Simulation summary

Crystal	Space group	Functional	Result
GeVSe$_{3}$	#2	DFT-HSE06	computed band-gap energy 1.81 eV
Sc$_{2}$CuGa$_{2}$	#12	DFT-r2SCAN	elastic stiffness constant C$_{46}$ 4.5 GPa
CaZrSb	#129	r2SCAN+rVV10	average QTAIM atomic volume of Ca 15.0 Å^3; average QTAIM atomic volume of Zr 21.5 Å^3; average QTAIM atomic volume of Sb 42.8 Å^3
Cs$_{2}$PrSmSe$_{4}$	#10	r2SCAN+rVV10	splitting of the top two valence bands 0.00 eV